Simulation summary

Compound & Symmetry & Case & Theory & Remark & Result & observed \\
\hline
Si6GeC3Sn2 & No. 8 & - & r²SCAN & - & calculated electronic band gap 0.00 eV & - \\
B2 CoFe & Pm-3m & - & PBE & - & D(E) averaged from about 0.2 eV below to about 0.2 eV above EF 0.669 states/eV per atom; spin polarisation in the vicinity of the Fermi level -58.27 %; largest local spin magnetic moment μ_spin 2.793 μB & ordered moment = 2.8 μB (for Fe, ordered alloy, approximate, neutron diffraction and magnetization) \\
Sb2OS2 & P4/nmm & sheet, 2 layers & LDA & - & VBM depth below vacuum 4.73 eV & - \\
WMoTeSSe2 & Pm & - & LDA & doubtful: it includes the strain energy of another functional's geometry & ΔH_mix relative to WMoS2Se2 (Pm) and WMoTe2Se2 (Pm) 10.77 meV/atom & - \\